Q: What does DFT (PBEsol) give for TiRuO4 (P-421m, #113)?
A: The computed bandgap energy is 0.0 eV.